Ti(CH3)2Cp adsorbed on Si/Ti-terminated Ti5Si3(0001) by rev-vdW-DF2 (remark: the program warned about an electronic state) → smallest bond length between Ti of the adsorbate and Si of the surface 2.62 Å, shortest bond from adsorbate Ti to surface Ti 2.69 Å, smallest bond length between C of the adsorbate and Ti of the surface 2.19 Å, smallest bond length between H of the adsorbate and Ti of the surface 2.13 Å, d_max(Ti-C) within the adsorbate 2.56 Å, longest C-C bond length in the adsorbate 1.55 Å